the gas-phase dissociation FeCpMe(CO)2 → FeCp(CO)2 + CH3 by PBE0-D3(BJ)//ωB97X-D3(BJ) (remark: not checked against measurements) → bond cleavage energy at 0 K 1.68 eV
a-In–Ga–Zn–O with cation ratio In:Ga:Zn = 3:1:1, In atom (bonded to 6 O; 3.67 Å from the defect) (the lower in shift of 2 such) at an O vacancy with one H 2.7 Å away (charge -1; as H on metal; the missing O was bonded to 2 In and 1 Ga; the metals nearest to the vacant site are In at 1.5 Å, Ga at 1.7 Å, In at 2.9 Å, Zn at 3.2 Å and In at 3.3 Å) by r²SCAN (remark: not checked against measurements; a learned potential made the glass; metals trap two of the electrons, and in HSE06 such forms are almost never as stable as charge +1; includes a lasting rearrangement of the glass; without the cell's charged background, about 0.2 eV higher per unit of positive charge; with the core hole its sign may differ) → initial-state contribution to the In 1s binding energy shift from the average over In atoms in the defect-free film -0.55 eV, In 1s binding energy shift without final-state effects, relative to the same atom in the absence of the defect -0.22 eV
beta-gallium oxide, Cd substitutional on Ga (CdGa), direction-averaged, octahedral Ga position, defect charge -1, carrier scattering of phonons omitted by PBEsol (partly with r²SCAN force constants) + T-matrix and Boltzmann transport (remark: the same calculation in r2SCAN missed its lab check on dopants that give free carriers; the defect's scattering is probably a little low) → defect density required to reduce the lattice thermal conductivity by 10% at room temperature 4.4e+19 per cm³, defect density required to reduce the lattice thermal conductivity by 50% at room temperature 9.2e+20 per cm³
free-standing rock-salt (Fm-3m) AlN(100) slab with 8 cation layers, 2×2 slab model with a 32 Å² cross section, 2 H$_{2}$O added to each of its two faces by one-shot HSE06 on r²SCAN+rVV10 orbitals and geometries (remark: not checked against measurements; it may have no barrier to the lower form; sensitive to the arrangement of H; only metastable; the k-mesh can miss a band edge) → EA (bulk band edge, mean of both faces) -4.12 eV
reaction Cu(acac)2* → Cu(acac)* + acac* on Al-terminated θ-CuAl$_{2}$(001) precovered with 1.6 CH$_{3}$CH(CH$_{2}$)CH$_{3}$ per nm², 1.83 nm² cell, acac: acetylacetonate by rev-vdW-DF2 (remark: this method missed its lab check on clean surfaces' barriers; the surface itself rearranges; counts from the reactant's rearranged layer) → E$_{TS}$ relative to the gas-phase reactant -4.89 eV
titanium aluminide (P4/mmm), CuAu-type (L1₀), relaxed shear in the (110)[1$\bar{1}$0] slip system by r²SCAN (remark: run without spin, though a magnetic state lies lower at the highest stress) → stiffness of the softest long-wavelength acoustic mode at a shear strain of 21% 15.6 GPa
RuAl (Pm-3m), Mn-Mn pair (Mn on Al's site), CsCl type structure, 108-site supercell, 3.02 Å apart, on lattice sites 2.98 Å apart, sharing 4 host neighbours, parallel moments by r²SCAN → atomic magnetic moment of manganese 3.12 μ_B
a-In–Ga–Zn–O with cation ratio In:Ga:Zn = 2:1:1, O atom (bonded to 3 In and 1 Zn; 3.15 Å from the defect) at an O vacancy with one H 2.6 Å away (charge -1; as H on metal; the missing O was bonded to 2 In and 2 Zn; the metals nearest to the vacant site are Zn at 1.6 Å, In at 1.9 Å, In at 2.1 Å, Zn at 2.5 Å and Zn at 3.5 Å) by LAK on r²SCAN geometries (remark: such values missed their lab check; a learned potential made the glass; metals trap two of the electrons, and in HSE06 such forms are almost never as stable as charge +1) → ¹⁷O quadrupolar coupling constant C_Q 1.41 MHz